DFT results

With LAK on r²SCAN geometries, we obtain for an O atom (neighbours Ga at 1.85 Å (which has 4 O), In at 2.12 Å (5 O), In at 2.19 Å (4 O); 3.22 Å from the defect) at an O vacancy (charge +1; the missing O was bonded to 1 In and 3 Zn; nearest metals Zn at 1.9 Å, Zn at 2.0 Å, In at 2.2 Å, Zn at 2.4 Å and Ga at 3.4 Å) in amorphous InGaZnO4 (remark: not checked against measurements; a learned potential made the glass; it may ionize in a larger cell; this form is never the stable one in HSE06) a ¹⁷O isotropic hfcc of -102 MHz, a ¹⁷O hyperfine tensor eigenvalue closest to zero of -94.0 MHz, a principal ¹⁷O HFCC (middle in magnitude) of -95.0 MHz and a largest-magnitude principal value of the ¹⁷O hyperfine tensor of -117 MHz.